Calculated properties

fluorinated m-ZrO2(-111) with 18.0 F/nm², reaction Zr* + 4 F* + THF(g) → Zr vacancy + ZrF4(THF)(g) at a top Zr atom (originally bonded to 6 F; already out on the surface, 6.4 Å from its lattice site), reconstructed surface, 1.33 nm² cell by r2SCAN+rVV10 (remark: not checked against measurements; the surface has many rebuilt forms, and lower ones may exist; the surface is metastable, as it has a lower form) => net reaction energy per atom removed 1.48 eV